LuNi4Ge in #216 by optB88-vdW => electronic DOS in a window of about ±0.2 eV centered on the Fermi energy 0.871 states/eV per atom
CaRhP in #194 by MS-B86bl => electronic DOS in a window of about ±0.2 eV centered on the Fermi energy 0.659 states/eV per atom
WVS3Se in #156, (0001)-plane biaxial strain: +1% by DFT-PBEsol => electronic DOS in a window of about ±0.2 eV centered on the Fermi energy 0.338 states/eV per atom, spin polarization near the Fermi level -53.45 %, maximum site-projected spin moment 0.918 μB
GaB2As2Sb in #44 by DFT (LDA) => electronic DOS in a window of about ±0.2 eV centered on the Fermi energy 0.101 states/eV per atom
HfZrIn in P4/nmm by rMS-RPBEl => electronic DOS in a window of about ±0.2 eV centered on the Fermi energy 0.912 states/eV per atom
BaRh2Mg3 in #191 by DFT-HSE06 => electronic DOS in a window of about ±0.2 eV centered on the Fermi energy 0.316 states/eV per atom, Hill shear modulus 25.29 GPa, E_Hill 66.64 GPa, stiffness matrix element C11 80.91 GPa, stiffness matrix element C12 45.20 GPa, stiffness matrix element C13 49.03 GPa
TiTaNbIr in F-43m, -1.5% biaxial strain in the (001) plane, other dimensions held by MS1 => electronic DOS in a window of about ±0.2 eV centered on the Fermi energy 0.707 states/eV per atom, avg. Fermi velocity vF 3.824 10⁵ m/s, total energy per atom referenced to zero strain 12.70 meV/atom, mean biaxial stress (tension positive) -8.312 GPa
Be2Pb2P3Sb in #5 by optB88-vdW => electronic DOS in a window of about ±0.2 eV centered on the Fermi energy 0.062 states/eV per atom
ZrNb2Mo3 in #123 by r2SCAN+SOC => electronic DOS in a window of about ±0.2 eV centered on the Fermi energy 1.001 states/eV per atom
TaCuSi2 in P4/nmm, on the lattice of HfCuSi2 by DFT-r2SCAN => electronic DOS in a window of about ±0.2 eV centered on the Fermi energy 0.224 states/eV per atom
Nb2Pd in Fmmm, -1% biaxial strain in the (100) plane by DFT-PBEsol => electronic DOS in a window of about ±0.2 eV centered on the Fermi energy 0.691 states/eV per atom, avg. Fermi velocity vF 5.063 10⁵ m/s, total energy per atom referenced to zero strain 1.584 meV/atom, mean biaxial stress (tension positive) -1.494 GPa
Pd4Ge in #65 by DFT-PBEsol => electronic DOS in a window of about ±0.2 eV centered on the Fermi energy 0.449 states/eV per atom, Hill shear modulus 54.59 GPa, E_Hill 148.5 GPa, Poisson's ratio (Hill) 0.360, longitudinal wave velocity of the polycrystalline aggregate 4.827 km s⁻¹, vt (polycrystal) 2.259 km s⁻¹
TiAgCu2 in #139, constrained to the TiRhCu2 lattice by DFT-PBEsol => electronic DOS in a window of about ±0.2 eV centered on the Fermi energy 0.815 states/eV per atom, avg. Fermi velocity vF 2.540 10⁵ m/s, unscreened plasma energy averaged over polarisation directions 3.901 eV, ħω_p,ab 4.556 eV, (ρλ)_avg over directions 11.47 10⁻¹⁶ Ω m², (ρλ)_ab 8.722 10⁻¹⁶ Ω m²
PdNiSn in P42/mmc, on the lattice of CuNiSn by DFT-PBEsol => electronic DOS in a window of about ±0.2 eV centered on the Fermi energy 0.526 states/eV per atom, maximum site-projected spin moment 0.000 μB
MnRhPtZn in #216 by rSCAN => electronic DOS in a window of about ±0.2 eV centered on the Fermi energy 0.357 states/eV per atom, avg. Fermi velocity vF 5.451 10⁵ m/s, spin polarization near the Fermi level 12.69 %, maximum site-projected spin moment 3.915 μB
LaCuAl5 in #123 by SCAN+rVV10 => electronic DOS in a window of about ±0.2 eV centered on the Fermi energy 0.347 states/eV per atom
KAg2Cu3P2 in #166 by r2SCAN+rVV10 => electronic DOS in a window of about ±0.2 eV centered on the Fermi energy 0.070 states/eV per atom
1T-NbSe2 by HSE06+D3(BJ) => electronic DOS in a window of about ±0.2 eV centered on the Fermi energy 0.416 states/eV per atom, avg. Fermi velocity vF 6.492 10⁵ m/s
NbMoRuPt in #47 by DFT-PBEsol => electronic DOS in a window of about ±0.2 eV centered on the Fermi energy 0.741 states/eV per atom, avg. Fermi velocity vF 5.762 10⁵ m/s, Hill shear modulus 137.8 GPa, E_Hill 355.4 GPa, unscreened plasma energy averaged over polarisation directions 7.241 eV, (ρλ)_avg over directions 6.356 10⁻¹⁶ Ω m²
Al4P3Bi in #160 by optB88-vdW => electronic DOS in a window of about ±0.2 eV centered on the Fermi energy 0.113 states/eV per atom
VMoSb4 in Cm by DFT-HSE06 => electronic DOS in a window of about ±0.2 eV centered on the Fermi energy 0.259 states/eV per atom
NbTiN2 in #26 by DFT-r2SCAN => electronic DOS in a window of about ±0.2 eV centered on the Fermi energy 0.581 states/eV per atom
MgAg4Sn in #216, constrained to the MgCu4Sn lattice by rSCAN => electronic DOS in a window of about ±0.2 eV centered on the Fermi energy 0.124 states/eV per atom
Ir3In2Al in #123, +3.6% biaxial strain in (001), no Poisson relaxation by DFT-r2SCAN => electronic DOS in a window of about ±0.2 eV centered on the Fermi energy 0.332 states/eV per atom, total energy per atom referenced to zero strain 53.17 meV/atom, mean biaxial stress (tension positive) 13.88 GPa
Ba2LuZrO6 in #12 by DFT-PBEsol => electronic DOS in a window of about ±0.2 eV centered on the Fermi energy 1.012 states/eV per atom, Hill shear modulus 42.81 GPa, E_Hill 115.4 GPa, Poisson's ratio (Hill) 0.348, longitudinal wave velocity of the polycrystalline aggregate 5.112 km s⁻¹, vt (polycrystal) 2.467 km s⁻¹
Zn4BiTeSBr in #119 by DFT-HSE06 => electronic DOS in a window of about ±0.2 eV centered on the Fermi energy 0.139 states/eV per atom
Sn2SSeTe2 in #160 by rVV10 => electronic DOS in a window of about ±0.2 eV centered on the Fermi energy 0.695 states/eV per atom
Y2Ir2In in #71 by optB86b-vdW => electronic DOS in a window of about ±0.2 eV centered on the Fermi energy 0.685 states/eV per atom
Cd2Zn3 in #164 by DFT-PBEsol => electronic DOS in a window of about ±0.2 eV centered on the Fermi energy 0.228 states/eV per atom
PdIn2 in #140, (100)-plane biaxial strain: -1.6% by DFT-PBEsol => electronic DOS in a window of about ±0.2 eV centered on the Fermi energy 0.380 states/eV per atom, total energy per atom referenced to zero strain 4.145 meV/atom, mean biaxial stress (tension positive) -1.879 GPa
Sc4AuAg3 in #123 by DFT (LDA) => electronic DOS in a window of about ±0.2 eV centered on the Fermi energy 0.834 states/eV per atom
K3AgTe in #176 by DFT-PBEsol (remark: doubtful) => electronic DOS in a window of about ±0.2 eV centered on the Fermi energy 0.398 states/eV per atom